r²SCAN+rVV10 with independent particles and HSE06's gap predicts that orthorhombic K2P2S6 (Immm) (gap: HSE06, wavelength: 589, thickness: 500) has an electronic permittivity by independent particles of 4.44.